Computed values

N2 Pt1 (space group Pa3̄), uniaxial strain ε = +0.5% along [001] / r²SCAN / energy relative to the unstrained cell 0.532 meV/atom / uniaxial stress, positive in tension 3.632 GPa
D03 Mn₃Ga, (111) biaxial strain, ε_∥ = +3%, ε_⊥ = 0 / LDA / energy relative to the unstrained cell 28.91 meV/atom / mean in-plane stress, positive in tension 13.27 GPa
CV2 (space group Pbcn), +1% uniaxial strain along [100] / PET-OMAD-S (machine-learned potential) / energy relative to the unstrained cell 0.930 meV/atom / uniaxial stress, positive in tension 2.789 GPa
In2 S1 Sn1 (space group I4̄2d), (001) plane strained biaxially by +1.5% / MACE-MPA-0+D3(BJ) (machine-learned potential) / energy relative to the unstrained cell 2.169 meV/atom / mean in-plane stress, positive in tension 0.763 GPa
C40 MoSi₂, uniaxial strain ε = -1.5% along [0001] / PBEsol / energy relative to the unstrained cell 3.666 meV/atom / uniaxial stress, positive in tension -5.963 GPa
Ag4 Au3 (space group Immm), uniaxial strain ε = +1.5% along [100] / EAM (force field) / energy relative to the unstrained cell 1.189 meV/atom / uniaxial stress, positive in tension 1.450 GPa
Ag2 Se1 Sr1 Te1 (space group P3m1), (101̄0) plane strained biaxially by -1.5% / rev-vdW-DF2 / energy relative to the unstrained cell 2.586 meV/atom / mean in-plane stress, positive in tension -0.997 GPa
Ti4Si3Ge (space group P2/m), +4.5% uniaxial strain along [100] / PET-OMAD-S (machine-learned potential) / energy relative to the unstrained cell 6.858 meV/atom / uniaxial stress, positive in tension 3.309 GPa
Mn1 Ni6 Zn1 (space group P6̄m2), uniaxial strain ε = -2.4% along [11̄00] / r²SCAN (remark: doubtful) / energy relative to the unstrained cell 4.545 meV/atom
Te4 Zr5 (space group I4/m), (001) plane strained biaxially by +1.6% / PBEsol / energy relative to the unstrained cell 4.967 meV/atom / mean in-plane stress, positive in tension 1.897 GPa
Mo3WTe8 (space group Imm2), -2.4% uniaxial strain along [100], other dimensions held / r²SCAN+rVV10 (remark: doubtful: two programs disagree under rev-vdW-DF2) / energy relative to the unstrained cell 6.718 meV/atom
Ni1 O3 Se1 (space group Pnma), (001) plane strained biaxially by -1.5% / MACE-MPA-0 (machine-learned potential) (remark: not the ground state) / energy relative to the unstrained cell 2.995 meV/atom / mean in-plane stress, positive in tension -2.809 GPa
Co1 Ir1 Mn1 Sn1 (space group F4̄3m), uniaxial strain ε = +2% along [110] / CHGNet 0.3.0 (machine-learned potential) / energy relative to the unstrained cell -0.055 meV/atom / uniaxial stress, positive in tension 0.269 GPa
Co8 Fe3 Ir3 (space group Cmmm), +3% uniaxial deformation along [010], cell otherwise fixed / MACE-MPA-0 (machine-learned potential) / energy relative to the unstrained cell 8.545 meV/atom / uniaxial stress, positive in tension 7.476 GPa
Fe1 Si2 Ti2 (space group C2/m), (001) biaxial strain, ε_∥ = -3%, ε_⊥ = 0 / PET-OMat-S (machine-learned potential) / energy relative to the unstrained cell 32.30 meV/atom / mean in-plane stress, positive in tension -13.24 GPa
Zr3Ir2Cu (space group Cmmm), -1.5% uniaxial strain along [001] / r²SCAN (remark: doubtful) / energy relative to the unstrained cell 2.060 meV/atom
Si3Ge5 (space group R3m), +1.5% biaxial strain in the (0001) plane / r²SCAN / energy relative to the unstrained cell 5.651 meV/atom / mean in-plane stress, positive in tension 2.830 GPa
B1 Cu1 S1 Se1 (space group Cc), (100) biaxial strain, ε_∥ = +1.6%, ε_⊥ = 0 / PET-OMAD-S (machine-learned potential) / energy relative to the unstrained cell 6.105 meV/atom / mean in-plane stress, positive in tension 3.939 GPa
Cr1 Mn1 V4 (space group P4/mmm), (100) plane strained biaxially by +1.2% / r²SCAN (remark: doubtful) / energy relative to the unstrained cell 4.529 meV/atom
As5 Bi3 Te6 (space group Pm), (001) plane strained biaxially by -2% / r²SCAN / energy relative to the unstrained cell 5.041 meV/atom / mean in-plane stress, positive in tension -1.300 GPa
Cu2CdHfSe4 (space group I-42m), +0.5% uniaxial strain along [001] / MACE-MPA-0 (machine-learned potential) / energy relative to the unstrained cell 0.061 meV/atom / uniaxial stress, positive in tension 0.159 GPa
CuAgC4N6 (space group Amm2), +2% biaxial strain in the (001) plane, other dimensions held / PET-OMat-S (machine-learned potential) (remark: doubtful: it relaxed to a cell whose proportions differ from the given one's by over 8%) / energy relative to the unstrained cell 1.075 meV/atom / mean in-plane stress, positive in tension 0.471 GPa
Al1 Pd2 Y1 (space group P6₃/mmc), (0001) plane strained biaxially by -1% / PET-OMAD-S (machine-learned potential) / energy relative to the unstrained cell 2.392 meV/atom / mean in-plane stress, positive in tension -2.124 GPa
Ba1 Hf1 S4 Sr1 (space group Cmmm), (001) biaxial strain, ε_∥ = +1%, ε_⊥ = 0 / r²SCAN / energy relative to the unstrained cell 2.368 meV/atom / mean in-plane stress, positive in tension 1.385 GPa
PbCd4Se5 (space group Imm2), -4.5% uniaxial strain along [001] / r²SCAN / energy relative to the unstrained cell 2.930 meV/atom / uniaxial stress, positive in tension -0.567 GPa
AgGaS2 (space group R-3m), +0.75% shear strain between [11-20] and [1-100] / MACE-MPA-0+D3(BJ) (machine-learned potential) / energy relative to the unstrained cell 0.099 meV/atom / shear stress 0.212 GPa
Cd1 In2 O6 Si1 (space group R3), uniaxial strain ε = +4.5% along [0001] / PET-OMAD-S (machine-learned potential) / energy relative to the unstrained cell 14.07 meV/atom / uniaxial stress, positive in tension 8.918 GPa
ordered In₀.₅Ga₀.₅As (space group P3m1), (101̄0) plane strained biaxially by +0.8% / GFN1-xTB (tight binding) / energy relative to the unstrained cell 1.011 meV/atom / mean in-plane stress, positive in tension 0.809 GPa
Ga8 Ru1 U2 (space group P4/mmm), uniaxial strain ε = +0.8% along [001] / PET-OMat-S (machine-learned potential) (remark: not the ground state) / energy relative to the unstrained cell 0.429 meV/atom / uniaxial stress, positive in tension 0.916 GPa
Ba2 In2 O5 (space group Ima2), uniaxial strain ε = -2% along [010] / SevenNet-0+D3(BJ) (machine-learned potential) / energy relative to the unstrained cell 1.911 meV/atom / uniaxial stress, positive in tension -1.738 GPa
Al1 As3 Ga2 (space group Cmc2₁), uniaxial strain ε = -1% along [100] / GFN1-xTB (tight binding) / energy relative to the unstrained cell 0.606 meV/atom / uniaxial stress, positive in tension -0.851 GPa
delafossite CuAlO₂ (space group R3̄m), uniaxial strain ε = -1% along [0001] / r²SCAN / energy relative to the unstrained cell 1.931 meV/atom / uniaxial stress, positive in tension -5.803 GPa